First-principles data

When O vacancy with added N near the amorphous Al$_2$O$_3$/amorphous InGaZnO$_4$ interface (in the amorphous Al$_2$O$_3$, 0.6 Å away from interface 1) is calculated with r2SCAN meta-GGA (remark: one site in one model; the glass itself may hold the carrier; includes a wider rearrangement of the stack; the same calculation in HSE06 missed its lab check), the ε(+2/0) − E$_{VBM}$, a-InGaZnO$_4$ is 0.84 eV and the ε(+2/-1) − E$_{VBM}$, a-InGaZnO$_4$ is 0.86 eV. When near-interface oxygen vacancy in a-SiO$_2$/a-InGaZnO$_4$ (site with 1 In, 1 Si and 1 Zn neighbors in amorphous InGaZnO$_4$, 0.7 Å away from interface 2) is calculated with r2SCAN meta-GGA (remark: one site in one model; a metastable level in HSE06; the glass itself may hold the carrier; the same calculation in HSE06 missed its lab check), the ε(+1/0) − E$_{VBM}$, a-InGaZnO$_4$ is 0.78 eV.